DFT results

r2SCAN predicts that interstitial Mo in 4H-SiC (P63mc) (remark: this charge state isn't settled) has a shortest Mo–C bond length, q = +3 of 1.99 Å and a shortest Mo–C bond length, q = +2 of 2.10 Å.